DFT results

Crystal & System & Method & Remark & m*_opt (holes) [m_e] & Unscreened plasma energy ħω_p [eV] \\
\hline
Cd-doped AlSb (F-43m, 5.4×10²⁰ cm⁻³, 3.12% of Al sites substituted) & periodically repeated neutral impurity, at the pure host's r2SCAN+rVV10 lattice constants, SOC not included & DFT-r2SCAN & the same calculation in HSE06 missed its lab check & 0.428 & 1.31 \\